DFT results

An N atom (in C12H34HfN4; bonded to 2 C and Hf; one of 2 alike) of reacted Hf(NEtMe)4 (turned into C12H34HfN4 (with H2 from the slab, on O)) on α-cristobalite SiO<sub>2</sub>(101) surface with 4.9 single silanol groups per nm² (coverage 0.61 per nm²) was studied in r2SCAN ΔSCF on r2SCAN+rVV10 geometries (remark: not checked against measurements; other products may be lower), where its N 1s core-electron binding energy (CEBE) relative to that of N with 2 C and one Hf as bonded neighbors in the free TEMAH molecule equals 1.04 eV, its N 1s binding energy shift excluding final-state screening, with respect to N bonded to 2 C and Hf in gas-phase TEMAHf equals 1.60 eV and its N 1s BE shift due to core-hole screening, relative to N coordinated by 2 C and Hf in gas-phase TEMAH equals -0.56 eV.
A N vacancy defect paired with Si-site P in beta-Si<sub>3</sub>N<sub>4</sub> (charge 0, on the N site with 3 Si at 1.73 to 1.74 Å, atom: N with 1 P at 1.72 Å and 2 Si at 1.74 to 1.76 Å, 1.7 Å from the defect) was studied in r2SCAN ΔSCF (remark: such values missed their lab check), where its N 1s binding energy shift with respect to the corresponding site in the pristine bulk equals 0.34 eV, its N 1s core-level shift with respect to the site-averaged pristine bulk value equals 0.44 eV, its initial-state contribution to the N 1s core-level shift relative to the same site in the perfect crystal equals 0.57 eV and its final-state contribution to the N 1s core-level shift relative to the same site in the perfect crystal equals -0.23 eV.
Within PBEsol ΔSCF on r2SCAN+rVV10 geometries, an N atom (bonded to 2 C and Hf; one of 2 alike) of intact adsorbed Hf(NMe2)4 on OH-terminated m-HfO<sub>2</sub>(-111) (terminal OH: 2.3 nm⁻², bridging OH: 2.3 nm⁻²) (coverage 0.76 per nm²) (remark: not checked against measurements; at best metastable, as a reacted form is lower) is found to have a ΔE<sub>B</sub>(N 1s) vs. N bonded to 2 C and 1 Hf in Hf(NMe2)4(g) of -0.33 eV.